ωB97M-V/C-PCM//B3LYP-D4 gives H3PO4-assisted hydrolysis of the Si–N bond in the silicon nitride cluster model Si(NH2)3-NHSi(OH)3 in aqueous solution (3 further explicit waters, etchant at 1 mol/L, associative path) (remark: this method missed its lab check) a free energy of the seventh intermediate, an adduct, with respect to the isolated reactants at 25 °C of -67.5 kJ mol⁻¹, a Gibbs energy of the eighth transition state relative to the separated reactants (H transfer, 25 °C) of -30.7 kJ/mol, a Gibbs energy of the eighth intermediate relative to the separated reactants (adduct, 25 °C) of -30.3 kJ/mol, a Gibbs energy of the ninth transition state relative to the separated reactants (H transfer, 25 °C) of -14.5 kJ/mol, a Gibbs energy of the ninth intermediate relative to the separated reactants (adduct, 25 °C) of -26.0 kJ/mol and a Gibbs energy of the tenth transition state relative to the separated reactants (Si-N breaks, 25 °C) of -11.6 kJ/mol.
PBE0-D3(BJ)/SMD//B3LYP-D4 gives H2SO4-assisted hydrolysis of the Si–N bond in the silicon nitride cluster model Si(NH2)2F-NHSiH3 in aqueous solution (3 further explicit waters, etchant at 1 mol/L, its parts already together, associative path) (remark: this method missed its lab check) a free energy of the seventh intermediate, an adduct, with respect to the isolated reactants at 25 °C of -91.2 kJ mol⁻¹, a Gibbs energy of the eighth intermediate relative to the separated reactants (adduct, 25 °C) of -98.9 kJ/mol, a Gibbs energy of the ninth transition state relative to the separated reactants (Si-N breaks, 25 °C) of -78.4 kJ/mol and a Gibbs free energy of the product complex relative to the separated reactants at 25 °C of -120.7 kJ mol⁻¹.